{"formula": "amorphous Al₂O₃ with 7.2 OH/nm²", "case": "reaction O-H* + Mo(NtBu)2(NMe2)2 → O-Mo(NtBu)2(NMe2)* + HNMe2 (Mo(NtBu)2(NMe2)2 = bis(tert-butylimido)bis(dimethylamido)molybdenum) at a full inhibitor layer of aniline (bound by aniline + OH* → C6H6N* + H2O; 4.5 per nm²), less one molecule per cell,, at a gas pressure of 10 Pa, in a 1.11 nm² simulation cell", "xc": "transition-state theory on r2SCAN+rVV10", "remark": "not checked against measurements; crowded by its periodic images; from a constrained structure, not a true saddle; one patch of a glass that a learned potential made; the slab has a lower form; with estimated vibrations", "log₁₀ of the Arrhenius prefactor for the surface reaction starting from the adsorbed state, in s⁻¹, at 250 °C": 10.2, "base-10 logarithm of the unimolecular rate constant from the adsorbed state in s⁻¹ at 250 °C": -49.8}